Computed values

Formula	Functional	Remark	Energy of the quartet relative to the doublet [kJ/mol]
gaseous IrBr4	ωB97M(2)//PBE0-D3(BJ)	a ground state's spin is unsure	16.0